Calculated properties

At the DFT-r2SCAN level, NiAl (CsCl structure) Σ3 (111)[1$\bar{1}$0] STGB containing Sn substituted for Al (with 7.04 solute atoms per square nanometre) shows a shortest Sn-Ni distance of 2.67 Å, a shortest Sn-Al distance of 3.11 Å, a Bader charge of the Sn solute of 0.32 e and an expansion normal to the boundary, relative to the clean one of 0.36 Å.